Simulation summary

We ran PET-OMat-S (machine-learned potential) on Co3Ni3Cu2 (Pmm2) (+2% biaxial strain in the (100) plane) and found that its volume per atom is 11 Å³/atom.